Simulation summary

Vacancy-mediated chromium diffusion in platinum dialuminide in Fm-3m (substituting for Al, as a complex with a vacant Al site) was studied in optB86b-vdW on r²SCAN geometries (remark: not checked against measurements; activation energies built on it missed their lab check), where its migration energy for three-dimensional diffusion equals 0.90 eV and its highest transition-state energy among the impurity hops, referenced to the ground-state impurity–vacancy complex equals 0.78 eV. a short-circuited RuO2(100)/Hf0.5Zr0.5O2(001)/RuO2(100) capacitor with a polar Pca2_1 film and O-terminated electrodes (8 cation planes thick, ordered alloy, rutile RuO2 strained to fit the film, abrupt single-domain model, polarization counted from cubic fluorite, with 1/2 O added for each outermost cation at its top interface, polarized away from the top interface) was studied in r²SCAN+rVV10 (remark: not checked against measurements; the film became distorted at an interface), where its out-of-plane zero-field polarization of the structure at the film center, relative to cubic fluorite equals 30.4 μC/cm2, its out-of-plane strain ε_zz in the middle of the film (vs. bulk at the same in-plane lattice constants) equals 0.6 % and its mean out-of-plane polar cation–anion off-centring in the bulk material equals 0.29 Å. gaseous Al(CH3)(PH2)Cl was studied in ωB97X-D3(BJ), where its dipole moment equals 2.00 D. Within r²SCAN on HSE06 geometries, the copper–yttrium complex (Cu_i–Y_Hf) in monoclinic hafnium(IV) oxide (charge +1, spin 1/2, about C1 symmetry, nucleus: O with 1 Cu at 1.91 Å and 3 Hf at 2.13 to 2.19 Å, 1.91 Å from the atom with the most spin) is found to have a ¹⁷O quadrupole coupling constant of -3.42 MHz and an integrated spin magnetization in the atom's Voronoi volume of 0.106 electrons. the reaction RuCl2(CO)3* → RuCl(CO)3* + Cl* on Ru/Si-terminated CsCl-type RuSi(110) precovered with 3.1 N(CH3)2 per nm² (0.97 nm² cell) was studied in harmonic transition-state theory on r²SCAN+rVV10//rev-vdW-DF2 (remark: the same calculation in rev-vdW-DF2 missed its lab check on clean surfaces' barriers; the surface itself rearranges; the barrier may be too high, as the path starts above the reactants' lowest state; may be too fast, as any rise to the separated fragments isn't counted), where its log10(k_f/s⁻¹) at 200 °C equals -1.5, its log10(k_f/s⁻¹) at 300 °C equals 0.9 and its log10(k_f/s⁻¹) at 400 °C equals 2.6. Magnesium impurity atoms dissolved in molybdenum mononitride in Pnma (rich limits from the elemental reference phases or the onset of spontaneous vacancy formation, neglecting secondary compound phases) was studied in optB86b-vdW on r²SCAN geometries (remark: the same calculation in r2SCAN missed its lab check; the perfect host can distort, which makes this less sure; this route is in doubt), where its Q (V_Mo mechanism, equilibrium, Mo-rich, from the most stable site) equals 3.86 eV and its equilibrium activation energy for diffusion by the Mo vacancy mechanism, relative to its most stable site (N-rich limit) equals 2.79 eV. Hf0.5Zr0.5O2 (Pca2₁) (film orientation (011), biaxial strain +2%, one Hf16Zr16O64 SQS, switching path: uniform, via Pbcm, oxygen through the cation planes) was studied in HSE06 on r²SCAN+rVV10 geometries, where its calculated energy band gap (at the transition state) equals 5.7 eV. Within r2SCAN, an In atom (bonded to 5 O; 3.86 Å from the defect) at interstitial H (charge -1; as H on metal; nearest metals Zn at 1.7 Å, In at 1.9 Å, Zn at 2.5 Å, Ga at 2.9 Å and In at 3.2 Å) in a-In–Ga–Zn–O with cation ratio In:Ga:Zn = 5:1:3 (remark: not checked against measurements; a learned potential made the glass; usually not the lowest form at this charge; without the cell's charged background, about 0.2 eV higher per unit of positive charge; with the core hole its sign may differ) is found to have an initial-state In 1s binding energy relative to the average for indium in the defect-free film of -0.15 eV and an In 1s binding energy shift in the initial-state approximation, relative to the same atom without the defect of -0.32 eV. Within r²SCAN+rVV10, a free-standing (100) film of 8 cation layers cut from tetragonal (P42/nmc) Hf0.5Zr0.5O2 (indexed on a 3.6 × 3.6 × 5.2 Å cell, Hf and Zr in alternate planes, with 5 H2O taken up on each face per 37 Å² cell) (remark: not checked against measurements; the bare film is only metastable; it may have no barrier to the lower form; some molecules are loosely bound and turn easily; sensitive to the arrangement of H; only metastable) is found to have a shift in bulk-based ionization potential from the bare-slab value (averaged over both surfaces) of -1.22 eV. Dissolved In in TiSi2 in Cmcm (rich limits set by the pure elements or spontaneous vacancies, ignoring other compounds) was studied in optB86b-vdW on r²SCAN geometries (remark: the same calculation in r2SCAN missed its lab check), where its equilibrium activation energy for diffusion by the Si vacancy mechanism, relative to its most stable site (Ti-rich limit) equals 0.53 eV and its Q (V_Si mechanism, equilibrium, Si-rich, from the most stable site) equals 1.38 eV. the reaction Mo((CH3)3CN)2(N(CH3)2)2* → Mo((CH3)3CN)2(CH3NCH2)(N(CH3)2)* + H* on Mo(110) precovered with 2.3 (CH3)3CN per nm² (1.75 nm² cell) was studied in harmonic transition-state theory on optB88-vdW//rev-vdW-DF2 (remark: the same calculation in rev-vdW-DF2 missed its lab check on clean surfaces' barriers; may be too fast, as any rise to the separated fragments isn't counted), where its log10(k_f/s⁻¹) at 200 °C equals 6.9, its log10(k_f/s⁻¹) at 300 °C equals 7.9 and its log10(k_f/s⁻¹) at 400 °C equals 8.6. P diffusion along the (21-31) twin boundary in hcp Ru was studied in RPBE (remark: the same calculation in r2SCAN missed its lab check), where its segregation energy relative to the most stable site in bulk Ru (negative = favourable) equals -1.95 eV.